Within optB86b-vdW, Cu2F4S2Sr3 [I4/mmm] is found to have a volume of 16.5 Å³/atom.
lithium hydrosulfide (LiSH) [R3m] was studied in HSE06, where its calculated band gap equals 5.01 eV.
Within HSE06, indium vanadate (InVO4) [Cmcm] is found to have a calculated least direct gap of 4.70 eV.
sodium beryllium antimonide (NaBeSb) [P63/mmc] was studied in r2SCAN, averaged at 300 K, where its mean hole mass equals 0.42 mₑ.